Calculated properties

LiKSO4 (space group I-4, no. 82) / GGA-PBEsol (remark: doubtful: the cell is unstable against strain in DFT) / elastic stiffness coefficient c11: 55.39 GPa / elastic stiffness coefficient c12: 22.00 GPa / elastic stiffness coefficient c13: 26.63 GPa / elastic stiffness coefficient c33: 40.86 GPa / elastic stiffness coefficient c44: -156.2 GPa
BeCdGe2P4 (space group I-4) / LDA / formation energy: -0.2 eV atom⁻¹
AgGaP2Se5S (space group P1, no. 1) / HSE06+D3 / minimum optical phonon frequency ω_min at the Γ point (imaginary modes negative): 27.68 cm⁻¹
Ta2Si (space group P-3m1, no. 164) / rVV10 / DOS near EF (about ±0.2 eV): 0.417 states/eV per atom / avg. Fermi velocity vF: 4.646 10⁵ m/s
BaPtH2 (space group R-3m, no. 166) / LDA / calculated E_gap: 1.2 eV
VMo (space group Cmmm, no. 65) / r²SCAN / length of lattice vector a: 3.070 angstrom / cell parameter along the b axis: 4.445 angstrom / cell length c: 4.219 angstrom / ρ_calc: 8.474 g/cm3 / average distance from each atom to its closest neighbor: 2.609 angstrom
Ti3Mo3C4N2 (space group P4mm, no. 99) / HSE / calculated E_gap: 0.0 eV
Ag2PbSiS2Se2 (space group Fmm2, no. 42) / r²SCAN / formation energy: -0.5 eV atom⁻¹
CsCO3 (space group R-3c, no. 167) / SevenNet-l3i5 (machine-learned potential) / elastic stiffness coefficient c44: 4.00 GPa / Poisson's ratio from the Hill-averaged bulk and shear moduli: 0.395 / longitudinal sound velocity vl (polycrystalline): 2.568 km s⁻¹ / aggregate shear-wave velocity VS: 1.070 km s⁻¹ / Debye characteristic temperature from elastic data: 124.3 K
Sb6S3Se2Te4 (space group Cm, no. 8), pressure: 1.5 GPa / rVV10 / atomic volume: 29 Å³ per atom
Ta2WSnTe8 (space group P3m1, no. 156) / vdW-DF3-opt2 / DOS near EF (about ±0.4 eV): 0.571 states/eV per atom
Nb5VC6 (space group P-3m1, no. 164) / r²SCAN-L / DOS near EF (about ±0.4 eV): 0.421 states/eV per atom
MgAl2Ge2 (space group P-3m1) / GGA-PBEsol / atomic volume: 20 Å³ per atom
CdAlSbSe (space group R3m, no. 160) / GGA-PBEsol / CBM effective mass: 0.07 mₑ
As2Se3 (space group P-3m1), +2.4% biaxial strain in the (0001) plane, other dimensions held / B1WC / calculated E_gap: 0.9 eV [experiment: unstrained As2Se3 (amorphous): optical gap = 1.8 eV (300 K, optical absorption)]
Ba2ScO3F (space group P4/nmm, no. 129) / HSE / elastic stiffness coefficient c13: 58.82 GPa / elastic stiffness coefficient c33: 127.1 GPa / elastic stiffness coefficient c44: 35.64 GPa / Poisson's ratio from the Hill-averaged bulk and shear moduli: 0.289 / longitudinal sound velocity vl (polycrystalline): 5.204 km s⁻¹ / aggregate shear-wave velocity VS: 2.835 km s⁻¹
PbSn3Se4 (space group Cmmm, no. 65) / LAK / atomic volume: 30 Å³ per atom
YNb2Ru3 (space group P4/mmm, no. 123) / GGA-PBEsol / incompressibility: 168 GPa
MnGaSn (space group I4mm) / RPA@PBEsol (remark: not the ground state; doubtful: it includes the strain energy of another functional's geometry) / formation energy: 0.1 eV atom⁻¹
Hf2TiRu3Fe3Si3 (space group Imm2, no. 44) / r²SCAN / atomic volume: 13 Å³ per atom
Cu2GeSe3 (space group Cmc2_1, no. 36) / GGA-PBEsol / Debye characteristic temperature from elastic data: 265.9 K [experiment: Cu2GeSe3 (Imm2): Debye temperature = 170 K]
Sr6SeTe5 (space group C2/m, no. 12) / HSE / atomic volume: 36 Å³ per atom
NiCu2In4 (space group R-3m), +3% biaxial strain in the (0001) plane / HSE / DOS near EF (about ±0.2 eV): 0.361 states/eV per atom / direction-averaged in-plane stress σip (positive for tension): 2.466 GPa
PbGe9 (space group R3m, no. 160) / r²SCAN / formation energy: 0.1 eV atom⁻¹